Calculated properties

Formula, Space group, Method, Result
CaIrInSn, C2/m, r2SCAN, Ir NQCC (absolute value) 133 MHz; highest NQR transition frequency for Ir 73.0 MHz
Sr₂IrPt₃Ge₄, P4̄m2, r2SCAN, Ir NQCC (absolute value) 102 MHz; highest NQR transition frequency for Ir 51.0 MHz
CaIrGeSi₂, I4mm, r2SCAN, Ir NQCC (absolute value) 96.9 MHz; highest NQR transition frequency for Ir 48.5 MHz
La₂HfIr₄Si₃, P4̄m2, r2SCAN, Hf NQCC (absolute value) 1069 MHz; highest NQR transition frequency for Hf 229 MHz
BaIrSn, P2₁/c, r2SCAN, Ir NQCC (absolute value) 592 MHz; highest NQR transition frequency for Ir 307 MHz
SrCa₂Al₂, C2/m, r2SCAN, Ca NQCC (absolute value) 2.92 MHz; highest NQR transition frequency for Ca 0.598 MHz; principal EFG component V_zz at the Al site 1.74 ×10²¹ V/m²; (V_xx − V_yy)/V_zz at the Al site 0.13; Al NQCC (absolute value) 6.18 MHz; highest NQR transition frequency for Al 1.85 MHz
Sr₂HfPt₄Ga₃, P4̄m2, r2SCAN, Hf NQCC (absolute value) 783 MHz; highest NQR transition frequency for Hf 168 MHz
NiAuGa4, P4/mmm, r2SCAN, Au NQCC (absolute value) 178 MHz; highest NQR transition frequency for Au 88.9 MHz
CrIr2Pd, R-3m, r2SCAN, Ir NQCC (absolute value) 91.2 MHz; highest NQR transition frequency for Ir 47.8 MHz
Th₂RuIr₃Si₄, P4̄m2, r2SCAN, Ru NQCC (absolute value) 48.6 MHz; highest NQR transition frequency for Ru 14.6 MHz
LaAuSn2, P21/m, r2SCAN, Au NQCC (absolute value) 227 MHz; highest NQR transition frequency for Au 116 MHz
ScIrAl, Pnma, r2SCAN, Ir NQCC (absolute value) 188 MHz; highest NQR transition frequency for Ir 99.5 MHz
Cu₂IrGa, P4/mmm, r2SCAN, Ir NQCC (absolute value) 359 MHz; highest NQR transition frequency for Ir 179 MHz
SrPdAu₄In, I4̄m2, r2SCAN, Au NQCC (absolute value) 242 MHz; highest NQR transition frequency for Au 130 MHz
BaIr₂, P6/mmm, r2SCAN, Ir NQCC (absolute value) 321 MHz; highest NQR transition frequency for Ir 172 MHz
Y3Pd2Au, P4/mmm, r2SCAN, Au NQCC (absolute value) 5.74 MHz; highest NQR transition frequency for Au 2.87 MHz
SrAu₂Bi₂, I4/mmm, r2SCAN+rVV10, Au NQCC (absolute value) 332 MHz; highest NQR transition frequency for Au 166 MHz
LaIr₆Ge₆, P6/mmm, r2SCAN, Ir NQCC (absolute value) 129 MHz; highest NQR transition frequency for Ir 64.8 MHz
Mg6PdAu, I4/mmm, r2SCAN, Au NQCC (absolute value) 65.0 MHz; highest NQR transition frequency for Au 32.5 MHz
KAuPTe₃, C2/m, r2SCAN+rVV10, Au NQCC (absolute value) 638 MHz; highest NQR transition frequency for Au 319 MHz
CaAu₂F₁₂, C2, r2SCAN+rVV10, Au NQCC (absolute value) 46.9 MHz; highest NQR transition frequency for Au 23.5 MHz
Pd₄CuAu, P4/mmm, r2SCAN, Au NQCC (absolute value) 16.5 MHz; highest NQR transition frequency for Au 8.24 MHz
ScPdAgAu, I4̄m2, r2SCAN, Au NQCC (absolute value) 37.8 MHz; highest NQR transition frequency for Au 18.9 MHz
NiPd6In, P4/mmm, r2SCAN, In NQCC (absolute value) 21.4 MHz; highest NQR transition frequency for In 3.52 MHz
Mg₂Ir₃Zn, P6₃/mmc, r2SCAN, Ir NQCC (absolute value) 556 MHz; highest NQR transition frequency for Ir 279 MHz
Na₂IrH₂F₈, C2/m, r2SCAN, Ir NQCC (absolute value) 707 MHz; highest NQR transition frequency for Ir 353 MHz
TiAuIn, P6₃/mmc, r2SCAN, Au NQCC (absolute value) 241 MHz; highest NQR transition frequency for Au 121 MHz
Rb₂AuVS₄, Fddd, r2SCAN+rVV10, Au NQCC (absolute value) 192 MHz; highest NQR transition frequency for Au 96.4 MHz
PdAu₂Sn₄, C2/m, r2SCAN, Au NQCC (absolute value) 156 MHz; highest NQR transition frequency for Au 81.8 MHz
ZrIrPtIn, I-4m2, r2SCAN, Ir NQCC (absolute value) 284 MHz; highest NQR transition frequency for Ir 142 MHz; principal EFG component V_zz at the Pt site -4.26 ×10²¹ V/m²; (V_xx − V_yy)/V_zz at the Pt site 0.00
Cs₃NaIrO₄, C2/c, r2SCAN, Ir NQCC (absolute value) 1060 MHz; highest NQR transition frequency for Ir 530 MHz
Ni₂Pd₅Au₂, P1̄, r2SCAN, Au NQCC (absolute value) 55.6 MHz; highest NQR transition frequency for Au 30.4 MHz